HSE06 predicts that the Vac_{C}–Vac_{Si} center in 4H-silicon carbide (4H polytype, charge +1, spin 3/2, on the hexagonal site of C and the hexagonal site of Si, about C3v symmetry, nucleus: C with 3 Si at 1.84 to 1.85 Å, with the most spin, mean of 3 alike) (remark: a state with opposed spins is lower; not HSE06's ground state) has an isotropic ¹³C hyperfine coupling a of 34.9 MHz, an axial ¹³C hyperfine coupling b (A∥ = a + 2b) of 21.3 MHz, a net spin on the atom (in its Voronoi cell) of 0.766 electrons, a net s spin on the atom (in its PAW sphere) of 0.027 electrons and a net p spin on the atom (in its PAW sphere) of 0.362 electrons.
HSE06 gives the Vac_{C}–Vac_{C} center in diamond (carbon) (charge +1, spin 1/2, about Cs symmetry, nucleus: C with 3 C at 1.49 to 1.51 Å, with the most spin, mean of 2 alike) (remark: may be spin-contaminated) an isotropic ¹³C hyperfine coupling a of 157 MHz, an axial ¹³C hyperfine coupling b (A∥ = a + 2b) of 44.9 MHz, a net spin on the atom (in its Voronoi cell) of 0.437 electrons, a net s spin on the atom (in its PAW sphere) of 0.030 electrons and a net p spin on the atom (in its PAW sphere) of 0.249 electrons.